With HSE06 hybrid DFT, we obtain for YSi2 (P6/mmm) (+3.6% uniaxial strain along [1-100], other dimensions held) a lowest optical phonon at the zone centre (negative if imaginary) of 129.6 cm⁻¹.

Calculations on tetragonal ordered Hf0.5Ti0.5Sn (P4/mmm) with DFT (PBEsol) yield a density of states within about 0.2 eV of the Fermi level of 0.570 states/eV per atom, a mean Fermi velocity of 4.386 10⁵ m/s, a Drude plasma energy (mean over directions) of 4.668 eV, a Drude plasma energy (in the basal plane) of 4.865 eV, a resistivity times mean free path, ρλ (mean over directions) of 13.68 10⁻¹⁶ Ω m² and a resistivity times mean free path, ρλ (in the basal plane) of 12.86 10⁻¹⁶ Ω m².

Calculations on monoclinic Mg4ZrSnO8 (P2/m) with SOGGA yield an electron effective mass of 0.40 m_e.

With vdW-DF-cx, we obtain for rhombohedral SnBi2Se2Te2 (R3m) (under biaxial strain of +0.8% in the (0001) plane) an energy relative to the unstrained cell of 0.896 meV/atom and a mean in-plane stress, positive in tension of 0.541 GPa.

Calculations on tetragonal lead(IV) oxide (PbO2) (I41/amd) with r2SCAN meta-GGA yield a lattice constant a of 4.227 Å, a lattice constant c of 10.75 Å, a density of 8.271 g/cm³, a mean distance to the nearest neighbour of 2.172 Å and a mean distance from Pb to its 6 nearest neighbours of 2.174 Å. In experiments on PbO2 (tetragonal, P42/mnm), the density is 9.38 g/cm³.

With HSE06 hybrid DFT, we obtain for Hg2Ge2P3Sb (C2) a calculated smallest direct gap of 0.275 eV.

Calculations on monoclinic Zn2Cd2SeS2Te (Cm) with DFT-LDA yield a hole mass (harmonic mean over directions) of 0.203 m_e.

Calculations on AlN (F-43m) (-0.75% uniaxial strain along [111]) with G0W0+BSE yield a refractive index at 589 nm with excitons of 2.195. In the lab, unstrained AlN (P63mc) shows a refractive index of 2.1.

With DFT (PBEsol), we obtain for rhombohedral ScInSe2 (R-3m) a lattice constant a of 3.858 Å, a lattice constant c of 22.60 Å, a density of 5.433 g/cm³ and a mean distance to the nearest neighbour of 2.817 Å.

With vdW-DF-cx, we obtain for Y2ZnIn (Fm-3m) (+1.5% biaxial strain in the (110) plane, other dimensions held) a density of states within about 0.2 eV of the Fermi level of 0.758 states/eV per atom and a mean Fermi velocity of 3.182 10⁵ m/s.

Calculations on tetragonal PtPd3 (I4/mmm) with HISS (remark: doubtful: it includes the strain energy of another functional's geometry) yield an energy relative to the Pm-3m structure of 15.37 meV/atom.

With r2SCAN+D3(BJ)-ATM, we obtain for RbBrF6 (R-3m) a volume of 16.2 Å³/atom.